NiTiSc [#62] was studied in DFT (r2SCAN), where its E_form equals -0.4 eV per atom.
Within r2SCAN+rVV10, Ba6Sb3O [#36] is found to have a n(Ba 5p) per atom summed over filled states of 5.9, a DOS-weighted average of E − EF over occupied Ba 5p states of -14.47 eV, a n(Sb 5s) per atom summed over filled states of 1.8, a DOS-weighted average of E − EF over occupied Sb 5s states of -8.81 eV, a n(Sb 5p) per atom summed over filled states of 4.8 and a DOS-weighted average of E − EF over occupied Sb 5p states of -1.99 eV.